## CrCS (Pmn21), (100) surface, 7.2 Å film
PBEsol results
remark: doubtful: the cell's symmetry or starting geometry may have kept it from a lower structure
work function: 4.86 eV

## Mo4S3Te5, As_Te center (site 2 of 5) in a sheet, 20% As doping
PBEsol results
remark: doubtful
work function: 5.00 eV

## (11-20)-oriented trigonal WAlN2 surface (P3m1), 8.9 Å thick film
PBEsol results
work function: 3.70 eV

## (0 0 1)-oriented orthorhombic WP surface, 12.5 Å thick film
PBEsol results
work function: 4.88 eV

## W2MoSi6, slab cut parallel to the (100) plane, t_film ≈ 12 Å, surface ∥ parent {112}_tet, As replacing the outermost Si
SCAN results
work function: 4.54 eV

## (11-20)-oriented hexagonal SrAlGe surface (P-6m2), 10.8 Å thick film
PBE results
work function: 3.72 eV

## C, two-dimensional structure, in-plane strain εxx = εyy = +1.5%
RPBE results
work function: 4.44 eV

## (10-10)-oriented trigonal PdAuSn2 surface (P-3m1), 3.7 Å thick film
r2SCAN results
work function: 4.41 eV

## (1 1 1)-oriented cubic Zr surface (Fm-3m), 5.1 Å thick film
PBEsol results
work function: 4.22 eV
experiment: Zr (P63/mmc): work function 3.93 eV (mean of literature values)

## LiRuGa2, slab cut parallel to the (110) plane, thickness ≈ 11 Å, Ge substituted for the outermost Ga
PBE results
work function: 4.25 eV

## NbMoCN (P3m1), (11-20) surface, 8.8 Å film
PBE results
work function: 3.80 eV

## monoclinic ZrTiAs2Br2 (P2/m), two-dimensional structure, 1L
PBE+D3(BJ) results
work function: 4.86 eV